Task: estimate the revPBE result for the point defect Va_Lu^{0} (site 1 of 2) in monoclinic Lu2TaNbO8 (P2, no. 3) (24 atoms/cell).
Answer: net spin moment of the cell 3.001 μB and largest spin moment on one atom 0.432 μB

Task: estimate the r²SCAN+rVV10 result for rhombohedral TiSiC2 (R3m, no. 160) (at a (0001) biaxial strain of -1%, indices referred to the ordered structure's axes).
Answer: theoretical widest gap near the Fermi level 1.500 eV and theoretical gap between filled and empty levels 1.500 eV

Task: estimate the PBEsol result for the (11-20) surface of HfTa (R-3m) (9.1 Å film).
Answer: mean distance to the nearest neighbour 2.840 Å, distance between the film's outermost nuclei 7.701 Å and shortest distance between two atoms 2.747 Å

Task: estimate the PBE result for the point defect W_Ta in C15 TaV2 (1-in-8 replacement) (remark: doubtful).
Answer: density of states within about 0.4 eV of the Fermi level 0.900 states/eV per atom

Q: What does PBEsol give for the (001) face of monoclinic Ru2GeSi (P21, no. 4) (9.5 Å thick film)?
A: The mean distance to the nearest neighbour is 2.398 Å, the distance between the film's outermost nuclei is 8.603 Å and the shortest distance between two atoms is 2.323 Å.

Task: estimate the PBE result for the (100) face of monoclinic Ru3Co4 (C2/m, no. 12) (4.1 Å thick film) (remark: doubtful: it includes the strain energy of another functional's geometry).
Answer: surface energy 2.67 J/m²

Q: What does PET-OMAD-S (machine-learned potential) give for tetragonal Ag2Cu2Al (I4mm, no. 107) (remark: without LO-TO splitting)?
A: The highest zone-center phonon is 279 cm⁻¹.

Task: estimate the PBE0@PBE result for the (010) face of monoclinic Ge5SSeTe3 (Cm, no. 8) (8.2 Å thick film).
Answer: electron affinity 3.55 eV